Calculated properties

clean Si(001)-2×1 with +1.5% in-plane biaxial strain, reaction SiH2Cl2(g) → SiH2Cl* + Cl* (dissociative adsorption; the two halves go to the two atoms of one dimer) at whichever two nearby dimer atoms give the lowest path (bare Si and bare Si), 2.44 nm² surface cell | transition-state theory on rev-vdW-DF2//r²SCAN+rVV10 (remark: r2SCAN+rVV10 missed its lab check on barriers; a barrierless path may exist) | log10 of the rate of crossing the barrier in s⁻¹ (from the gas at 1 Torr, per free site, 400 °C) 2.6 | log10 of the rate of crossing the barrier in s⁻¹ (from the gas at 1 Torr, per free site, 600 °C) 2.3 | log10 of the rate of crossing the barrier in s⁻¹ (from the gas at 1 Torr, per free site, 800 °C) 2.2 | log10 of the rate of crossing the barrier in s⁻¹ (from the gas at 1 Torr, per free site, 1000 °C) 2.2 | log10 of the rate constant of crossing the barrier in s⁻¹ (from the adsorbed state, 400 °C) 10.8 | log10 of the rate constant of crossing the barrier in s⁻¹ (from the adsorbed state, 600 °C) 11.1
gas-phase dissociative ionization e⁻ + SiMe3(NHSiMe3) → SiMe3 + NHSiMe3⁺ (rearranged) + 2 e⁻ | ωB97M-V//ωB97X-D3(BJ) (remark: not checked against measurements) | thermochemical threshold energy at 0 K 10.63 eV
dissociation of GaFCl2 into GaFCl and Cl in the gas phase | r²SCAN-D4//ωB97X-D3(BJ) (remark: not checked against measurements) | bond dissociation energy at 0 K 4.07 eV
polar orthorhombic (Pca21) HfO2, clamped to the polar phase's (001) plane at -3% biaxial strain, in its own lowest orientation | RPA@r²SCAN on r²SCAN+rVV10 geometries (remark: not checked against measurements) | energy relative to the polar Pca21 film -68.5 meV per formula unit
C (Fd-3m), Mn on C's site, charge +1, 2 unpaired electrons, no free-carrier scattering | r²SCAN + T-matrix and Boltzmann transport (remark: this method missed its lab check on dopants that give free carriers; leaves out scattering by the defect's spin or reorientation) | lattice thermal conductivity at 300 K (1e17 defects/cm³) 2320 W/(m K) | lattice thermal conductivity at 300 K (1e18 defects/cm³) 2170 W/(m K) | lattice thermal conductivity at 300 K (1e19 defects/cm³) 1530 W/(m K) | lattice thermal conductivity at 300 K (1e20 defects/cm³) 579 W/(m K)
an N dangling bond (backed by two Si) near the interface of Si3N4 on Si(001), 3.3 Å into the amorphous Si3N4 from interface 1, total charge 0, reaction: N-H + H′2 → N-H′ + HH′ | r²SCAN+rVV10 (remark: one path at one site in one model; not checked against measurements) | energy of the initial state relative to the neutral passivated site alone and H2 in the gas 0.38 eV | energy of the transition state relative to the neutral passivated site alone and H2 in the gas 3.27 eV | energy of the final state relative to the neutral passivated site alone and H2 in the gas 0.07 eV
NaPd3H2 (Cmmm), r2SCAN structure, axes c < a < b | r²SCAN + SOC | ballistic conductance per area (across the (111) plane) 0.569 ×10¹⁵ S/m²
1,5-cyclooctadiene adsorbed on bare Cu(111), 1.14 intact molecules per nm² | r²SCAN+rVV10 (remark: this method missed its lab check) | adsorption energy (negative if bound) -0.93 eV
(101) surface of α-cristobalite SiO2 with a single-silanol density of 4.9 nm⁻², surface O atom (bonded to Si; accepting an H bond from N, accepting 2 H bonds from O; level with the adsorbate-free surface's top heavy atom) beside reacted N,N'-diisopropyl-N'',N''-dimethylguanidine (turned into C9H22N3 (with H from the slab, with no bond to the surface)), θ = 0.61 nm⁻² | r²SCAN on r²SCAN+rVV10 geometries (remark: other products may be lower) | Bader charge of O (ground state) -1.54 e | Bader charge of O (with the core hole, counting its charge) -0.86 e
Al3V (I4/mmm), interstitial V, D022 structure | r²SCAN + transition-state theory with r²SCAN vibrations (remark: this method missed its lab check on diffusion in compounds; a lower path may exist; uses lower magnetic states in which it wasn't relaxed) | log10 of the defect's own diffusion coefficient in cm²/s at 300 °C (along c) -17.7
AlSb, Ti at the Al position (Ti_Al) | HSE | distance from the Ti atom to its nearest neighbour, Sb (charge +1) 2.69 Å | displacement of the Ti atom from the lattice site (charge +1) 0.10 Å | distance from the Ti atom to its nearest neighbour, Sb (charge 0) 2.72 Å | displacement of the Ti atom from the lattice site (charge 0) 0.12 Å | distance from the Ti atom to its nearest neighbour, Sb (charge -1) 2.74 Å | displacement of the Ti atom from the lattice site (charge -1) 0.04 Å
hydrogenated amorphous silicon carbide (SiC:H) with 42% H (modelled as Si40C44H60), one HF molecule, at one cell's bottleneck, in a ring of 9 Si and 9 C atoms, centred 1.58 Å from the nearest atom of the undisturbed glass, closest contact H to H 1.51 Å | r²SCAN on r²SCAN+rVV10 geometries (remark: not checked against measurements; the glass is a bond-switching model) | barrier to permeation (highest point of the easiest path through the glass, relative to the free gas) 0.84 eV | barrier to diffusion (highest point of the easiest path through the glass, relative to the lowest site) 1.14 eV
gas-phase ion-pair formation e⁻ + SiMe3(OCH2CF3) → SiMe2(OCH2CF3)⁺ (rearranged) + CH3⁻ + e⁻ | ωB97M-V//ωB97X-D3(BJ) (remark: not checked against measurements) | thermochemical threshold energy at 0 K 9.82 eV
gaseous Ti(NMe2)(OH), name: (dimethylamido)(hydroxo)titanium | binary-encounter-Bethe (BEB) theory on Hartree-Fock orbitals with an ωB97M-V threshold (remark: not checked against measurements; Hartree-Fock's electronic state may differ from DFT's) | total electron-impact ionization cross section at 50 eV 12.5 Å² | total electron-impact ionization cross section at 70 eV 13.4 Å² | total electron-impact ionization cross section at 100 eV 13.2 Å² | total electron-impact ionization cross section at 200 eV 10.8 Å² | total electron-impact ionization cross section at 500 eV 6.48 Å² | total electron-impact ionization cross section at 1000 eV 3.97 Å²
elementary step CHNH* → HCN* + H* at the Al/Ir-terminated (110) surface of IrAl | harmonic transition-state theory on rev-vdW-DF2 (remark: this method missed its lab check on barriers) | log10 of the forward rate constant in s⁻¹ (200 °C) -0.5 | log10 of the forward rate constant in s⁻¹ (300 °C) 2.0 | log10 of the forward rate constant in s⁻¹ (400 °C) 3.7 | log10 of the backward rate constant in s⁻¹ (300 °C, per site at unit coverages) 2.1
Cl_O in amorphous In-Ga-Zn-O (In:Ga:Zn = 10:1:1), O site originally coordinated by three In atoms at 2.01, 2.12 and 2.14 Å | r²SCAN (remark: a learned potential made the glass; not checked against measurements; one site in one model) | reaction energy of filling the O vacancy (negative if favourable) (from ½Cl2, charge 0 when empty and +1 when filled, Fermi level at the conduction band minimum) -1.84 eV | reaction energy of filling the O vacancy (negative if favourable) (from ½Cl2, charge +2 when empty and +1 when filled, Fermi level at the conduction band minimum) -1.72 eV
Al(NMe2)3 adsorbed on Ru(0001), with a quarter layer of O in hcp hollows (2×2), 0.99 intact molecules per nm² | r²SCAN+rVV10 | shortest bond from adsorbate H to surface Ru 1.92 Å | shortest bond from adsorbate Al to surface O 1.81 Å | largest change in C-H bond length on adsorption 0.090 Å | largest change in Al-N bond length on adsorption 0.065 Å | largest change in C-N bond length on adsorption -0.047 Å
In-Ga-Zn oxide (amorphous, 2:1:1 metal atomic ratio), O atom (bonded to 2 In, 1 Ga and 1 Zn at 1.85 to 2.65 Å), no defects, quench #6 | HSE06 on r²SCAN geometries (remark: such values missed their lab check; a learned potential made the glass) | quadrupole coupling C_Q of ¹⁷O 3.85 MHz
amorphous InGaZnO4 with a surface OH concentration of 6.9 per nm², reaction O-TaCl4* + H2O → O-TaCl3(OH)* + HCl (co-reactant's ligand exchange; following O-H* + TaCl5 → O-TaCl4* + HCl; the grafted Ta is bonded to one O and one OH of the surface), 1.16 nm² surface cell | rev-vdW-DF2//r²SCAN+rVV10 (remark: r2SCAN+rVV10 missed its lab check on barriers; a higher saddle may lie on the way; one patch of a glass that a learned potential made) | transition-state energy (relative to the separated reactants) 0.15 eV | reverse barrier (from an intermediate) 0.46 eV
In-Ga-Zn oxide (amorphous, 2:1:2 metal atomic ratio), In atom (neighbours O at 2.06, 2.16, 2.17, 2.26, 2.32 and 2.55 Å; nearest metal Zn at 3.23 Å; 5.55 Å from the defect) at an O vacancy (charge +1; the missing O was bonded to 1 In, 1 Ga and 1 Zn; nearest metals In at 2.1 Å, Zn at 2.2 Å, Ga at 2.5 Å, Zn at 3.4 Å and Zn at 3.5 Å) | LAK on r²SCAN geometries (remark: not checked against measurements; a learned potential made the glass; it may ionize in a larger cell; the isotropic part lacks core polarization; this form is never the stable one in HSE06) | isotropic ¹¹⁵In hyperfine coupling 91.0 MHz | principal ¹¹⁵In hyperfine value (smallest in size) 89.0 MHz | principal ¹¹⁵In hyperfine value (middle in size) 89.0 MHz | principal ¹¹⁵In hyperfine value (largest in size) 94.0 MHz
wurtzite GaN (P63mc), Mg on Ga's site next to a vacancy of N, charge +1, spin 1/2, about Cs symmetry, nucleus: Mg with 3 N at 1.99 to 2.01 Å, part of the defect, 3.44 Å from the atom with the most spin | r²SCAN on HSE06 geometries (remark: this charge is never the stable one; the isotropic part lacks core polarization) | isotropic ²⁵Mg hyperfine coupling a -3.44 MHz | axial ²⁵Mg hyperfine coupling b (A∥ = a + 2b) -1.35 MHz
In-Ga-Zn oxide (amorphous, 5:1:6 metal atomic ratio), O atom (neighbours Zn at 1.97 Å (which has 4 O), Zn at 2.04 Å (4 O), In at 2.13 Å (4 O), In at 2.27 Å (6 O); 2.62 Å from the defect) at an O vacancy holding one H (charge +1; as H on metal; the missing O was bonded to 1 In, 1 Ga and 1 Zn; nearest metals Ga at 1.8 Å, In at 2.0 Å, Zn at 2.8 Å, In at 3.4 Å and Zn at 3.7 Å) | HSE06 on r²SCAN geometries (remark: such values missed their lab check; a learned potential made the glass) | quadrupole coupling C_Q of ¹⁷O 2.86 MHz | field-gradient asymmetry η 0.68
ethylenediamine-promoted Si–O bond hydrolysis of the SiO2 cluster model SiF3-OSi(OH)3 in water, 3 additional explicit water molecules, 1 M etchant, associative mechanism | LC-ωPBE-D3(BJ)/SMD//B3LYP-D4 (remark: this method missed its lab check; the change with temperature is unreliable) | log10 of the Eyring rate per bond in s⁻¹ (80 °C, 1 mol/L of etchant) 6.7
gas-phase reaction Rh(Me-amd)3 + NH3 → Rh(NH2)(Me-amd)2 + HMe-amd, Me-amd: N,N'-dimethylacetamidinato | transition-state theory on ωB97M-V//PBE0-D3(BJ) (remark: not checked against measurements; the saddle lies below the separated products; the reactants first form a complex; the barrier from the reactants' complex may be much higher) | log10 of the rate per molecule in s⁻¹ under 100 Pa of the co-reactant (200 °C) -4.8 | log10 of the rate per molecule in s⁻¹ under 100 Pa of the co-reactant (300 °C) -2.4 | log10 of the rate per molecule in s⁻¹ under 100 Pa of the co-reactant (400 °C) -0.6